{"compound": "amorphous Si2N2O with 1.7 NH2, 3.4 OH and 3.4 NH per nm², after adsorbing 3.4 HCl per nm²", "system": "1.18 nm² cell", "method": "r2SCAN+rVV10", "remark": "a rebuilt layer, which a real surface needn't reach; one patch of a glass that a learned potential made; the starting surface has a lower form", "mean Bader charge (added Cl held by hydrogen bonds alone) [e]": -0.74}
{"compound": "AlN(10-10) surface carrying 4.3 adsorbed fluorine atoms per nm², with no adsorbates beforehand", "system": "0.93 nm^2 surface supercell", "method": "r2SCAN+rVV10", "remark": "a rebuilt layer, which a real surface needn't reach", "avg. Bader partial charge, added F on 1 Al [e]": -0.89, "mean length of the F-Al bonds formed by added F with Al coordination number 1 [angstrom]": 1.655}
{"compound": "CoSi2(111) with Si–Co–Si trilayer termination and 8.2 Br atoms nm⁻² adsorbed on the initially clean surface", "system": "1.10 nm^2 surface supercell", "method": "r2SCAN+rVV10", "avg. Bader partial charge, added Br on 1 Si [e]": -0.66, "mean length of the Br-Si bonds formed by added Br with Si coordination number 1 [angstrom]": 2.209}
{"compound": "Ge(110), with one H on each top Ge atom, after adsorbing 0.7 HF per nm²", "system": "1.36 nm² cell", "method": "r2SCAN+rVV10", "remark": "a rebuilt layer, which a real surface needn't reach", "avg. Bader partial charge, added F on 1 Ge [e]": -0.73, "mean length of the F-Ge bonds formed by added F with Ge coordination number 1 [angstrom]": 1.764}
{"compound": "initially bare Rh(100), after adsorbing 0.9 F per nm²", "system": "1.15 nm² cell", "method": "r2SCAN+rVV10", "remark": "its electronic state is in doubt", "avg. Bader partial charge, added F on 2 Rh [e]": -0.64, "mean length of the F-Rh bonds formed by added F with Rh coordination number 2 [angstrom]": 2.086}
{"compound": "OH/H2O-terminated GaN(0001) (3:1, one ligand on every top Ga) after HF adsorption at 7.6 nm⁻²", "system": "1.05 nm^2 surface supercell", "method": "r2SCAN+rVV10", "remark": "a rebuilt layer, which a real surface needn't reach; the polar slab has an unscreened field; the starting surface has a lower form", "avg. Bader partial charge, added H on 1 N [e]": 0.42, "mean length of the H-N bonds formed by added H with N coordination number 1 [angstrom]": 1.021}
{"compound": "molybdenum (211) surface, bare before adsorption, with 2.1 × 10¹⁴ Br atoms/cm² adsorbed", "system": "0.97 nm^2 surface supercell", "method": "r2SCAN+rVV10", "remark": "its electronic state is in doubt; r2SCAN+rVV10's magnetism here may be an artefact", "avg. Bader partial charge, added Br on 2 Mo [e]": -0.56, "mean length of the Br-Mo bonds formed by added Br with Mo coordination number 2 [angstrom]": 2.600}
{"compound": "asymmetric-dimer Si0.5Ge0.5(100)-p(2×2) dosed from the pristine state to 6.5 adsorbed O per nm²", "system": "1.23 nm^2 surface supercell", "method": "r2SCAN+rVV10", "remark": "a rebuilt layer, which a real surface needn't reach; one random arrangement of the alloy", "average Bader partial charge on added O with 2-fold Si coordination and at least one bonded Si more than 0.6 Å above it [e]": -1.69, "avg. O-Si bond length (added O bonded to 2 Si, ≥1 of them over 0.6 Å above it) [angstrom]": 1.638}
{"compound": "amorphous Al2O3 with 0.9 oxygen atoms per nm² of its clean surface exchanged for bromine at 2 Br per O", "system": "1.11 nm^2 surface supercell", "method": "r2SCAN+rVV10", "remark": "a rebuilt layer, which a real surface needn't reach; one patch of a glass that a learned potential made", "avg. Bader partial charge, added Br on 1 Al [e]": -0.82, "mean length of the Br-Al bonds formed by added Br with Al coordination number 1 [angstrom]": 2.250}